DFT results

Crystal  Symmetry  Case  Functional  Remark  Result
WSSe/WSSe bilayer (AbA BcB, bottom layer Se-W-S, top layer S-W-Se, both read upward)  -  8 GPa pressure applied perpendicular to the layers, first letter is the lowest site, anion sites in capitals  HSE06-D3(BJ) on r²SCAN+rVV10 geometries  not checked against measurements  electrostatic potential step (vacuum above minus below) -150.8 mV
single Cs atom on unsupported 1H-phase WS2 monolayer with a W vacancy and three of the S atoms bonded to it also missing, cut from the upper face  -  -  rev-vdW-DF2 on r²SCAN+rVV10 geometries  the same calculation in r2SCAN+rVV10 missed its lab check  binding energy (at its deepest site, against the free atom, positive if bound) 2.87 eV; energy relative to the free atom (at the transition state for passing through) 2.30 eV; energy relative to an adatom on the pristine sheet (at its deepest site) -1.49 eV; energy relative to an adatom on the pristine sheet (at the transition state for passing through) 3.68 eV
Ni  Fm-3m  free-standing 1 nm thick (111) film, 5 atomic layers, 300 K, current along [10-1]  RPBE on rescaled PBEsol geometries  not checked against measurements  ballistic conductance per width (Fermi level shifted by -0.2 eV) 19.6 G₀/nm; ballistic conductance per width (Fermi level shifted by -0.1 eV) 20.5 G₀/nm; ballistic conductance per width (Fermi level shifted by +0.1 eV) 21.7 G₀/nm; ballistic conductance per width (Fermi level shifted by +0.2 eV) 19.8 G₀/nm
MoO2Br2 at Si-terminated MoSi2(112) (tetragonal polymorph) precovered by 6.5 CH3 per nm²  -  simulation cell of 1.24 nm² in the surface plane  optB88-vdW//rev-vdW-DF2  the same calculation in rev-vdW-DF2 missed its lab check on clean surfaces; the surface itself rearranges; the layer rearranges into a higher form than its reference, and a lower one may exist; it may split as it lands; the layer has a lower arrangement that the search missed; may include a further rebuilding of the surface  adsorption energy (negative if bound) -1.67 eV
wurtzite gallium nitride  P6_3mc  vacancy–Zn complex (V_Ga–Zn_Ga), total magnetization (μB): 1 for q = +1, 0 for q = 0  HISS  the same atoms are lower as another defect; such barriers missed their lab check, and real ones can be far lower  classical capture barrier from the configuration-coordinate curves (electron capture at charge +1) 1.01 eV; Marcus capture barrier (electron capture at charge +1) 1.04 eV; Marcus capture barrier (hole capture at charge 0) 0.22 eV
α-quartz SiO2(0001) with 9.7 geminal silanols per nm², after replacing 6.3 OH per nm² by Cl  -  1.44 nm² cell  HSE06//r²SCAN+rVV10  a rebuilt layer, which a real surface needn't reach  shift of the vacuum level from the unmodified surface (against the potential deep in the slab) 0.34 eV
amorphous In-Ga-Zn oxide (In:Ga:Zn = 3:2:1)  -  O atom (bonded to 3 Ga; 2.90 Å from the defect) at an O vacancy holding one H (charge -1; as H on metal; the missing O was bonded to 2 In and 2 Ga; nearest metals Ga at 1.6 Å, In at 2.1 Å, Ga at 2.2 Å, In at 2.8 Å and Zn at 3.4 Å)  HSE06 on r²SCAN geometries  such values missed their lab check; a learned potential made the glass; it may ionize in a larger cell; metals trap two of the electrons, and in HSE06 such forms are almost never as stable as charge +1  quadrupole coupling C_Q of ¹⁷O 6.21 MHz
monoclinic HfO2(001) slab supported on non-crystalline SiO2  -  added Y atom (bonded to 7 O at 2.06 to 2.74 Å; 1.0 Å into the monoclinic HfO2 from the interface) at Y on Hf's site (charge +1; 1.0 Å into the monoclinic HfO2 from the interface) in a stack  DFT-HSE06  one small model of the interface  intrinsic-atomic-orbital (IAO) charge of Y (ground state) 1.31 e
rutile germanium dioxide  -  Hg at the Ge position, ground-state configuration in each charge state  DFT-HSE06  the supercell may bias an open shell's anisotropy; not checked against measurements  lowest principal value of the elastic dipole (positive if it expands the crystal) (charge 0) 13.6 eV; middle principal value of the elastic dipole (positive if it expands the crystal) (charge 0) 18.2 eV; highest principal value of the elastic dipole (positive if it expands the crystal) (charge 0) 25.3 eV
EtSH adsorbed on Si(111), with one OH on each top Si atom  -  molecularly adsorbed at 0.87 per nm²  HSE06-D3//r²SCAN+rVV10  not checked against measurements; an idealized termination  adsorption energy (negative if bound) -0.58 eV
amorphous In-Ga-O with In:Ga = 3:1  -  In atom (bonded to 6 O at 2.15 to 2.21 Å), quenched, defect-free, sample ID 8  DFT-r2SCAN  such values missed their lab check, which had only other elements; a learned potential made the glass; the sign means little, as η is near 1  quadrupole coupling C_Q of ¹¹⁵In -104 MHz; field-gradient asymmetry η 0.99
Na on Ta's site in amorphous Ir45Ta55  -  mean over sites  DFT-r2SCAN  a learned potential made the glass  Bader charge of Na 0.72 e; Bader volume of Na 6.3 Å³; magnetic moment of Na 0 μB; distance from Na to its nearest atom 2.62 Å